Computed values

When a nitrogen-for-carbon substitution (NC) in C22H14 in P2_1 (2a (0.4, 0.46, 0.58)) is calculated with r²SCAN+rVV10 with HSE06 band edges, the unpaired electrons (charge +1) is 0.00 and the unpaired electrons (charge 0) is 1.